Computed values

crystal	symmetry	method	plasma energy of the free electrons [eV]
neodymium bismuth oxide Nd$_{14}$Bi$_6$O$_{15}$	P-4m2, tetragonal	r2SCAN, from the optical spectrum	4.15
calcium titanium nitride CaTi$_3$N$_4$	R-3m, rhombohedral	r2SCAN, from the optical spectrum	3.82